First-principles data

Within r2SCAN+rVV10, Na₄P₂Se₆ [P1̄, #2] is found to have an energy relative to competing phases of 19 meV atom⁻¹.
Within r2SCAN, Mg11As4Se5 [I-4m2] is found to have an energy relative to competing phases of 33 meV atom⁻¹.
LuBiS3 [C2/m] was studied in r2SCAN+rVV10, where its energy relative to competing phases equals 72 meV atom⁻¹.
Pt₅SiSb [P4/mmm, #123] was studied in r2SCAN (remark: with spin-orbit coupling), where its energy relative to competing phases equals 57 meV atom⁻¹.
Within optB86b-vdW, MgLi₅NaTe₄ [C2/c, #15] is found to have an energy relative to competing phases of 28 meV atom⁻¹.
OsTl₂O₅ [P2₁/c, #14] was studied in r2SCAN, where its energy relative to competing phases equals 38 meV atom⁻¹.
Ru₆Ta₆AsTe₂₃ [Cm, #8] was studied in r2SCAN, where its energy relative to competing phases equals 24 meV atom⁻¹ and its total density of states (TDOS) at E_F equals 0.16 per eV per atom.
GeO2 [Pbca] was studied in r2SCAN+rVV10, where its energy relative to competing phases equals 67 meV atom⁻¹.
Within r2SCAN+rVV10, MgTlLi₂SbSe₄ [P6₃mc, #186] is found to have an energy relative to competing phases of 39 meV atom⁻¹.
Within r2SCAN+rVV10, ScZr3C3 [C2/m] is found to have an energy relative to competing phases of -2 meV atom⁻¹, a cohesive energy of 7.38 eV atom⁻¹ and a total density of states (TDOS) at E_F of 0.33 per eV per atom.
Within r2SCAN, W₂Zr₅Y₄C₈ [C2/m, #12] is found to have an energy relative to competing phases of 76 meV atom⁻¹ and a total density of states (TDOS) at E_F of 0.37 per eV per atom.
Pt₄Ir₂OsNi₂Co [P4/mmm, #123] was studied in r2SCAN, where its energy relative to competing phases equals 29 meV atom⁻¹.
Al₃FeNbSc [R3̄m, #166] was studied in r2SCAN, where its energy relative to competing phases equals 18 meV atom⁻¹ and its total density of states (TDOS) at E_F equals 0.46 per eV per atom.
Al₂ZnGeAs₄ [Cmc2₁, #36] was studied in r2SCAN, where its energy relative to competing phases equals 27 meV atom⁻¹.
Within r2SCAN+rVV10, Be₂HgTe₃ [Pmn2₁, #31] is found to have an energy relative to competing phases of 35 meV atom⁻¹.
Within r2SCAN, Si₅O₄N₄ [Pmc2₁, #26] is found to have an energy relative to competing phases of 5 meV atom⁻¹.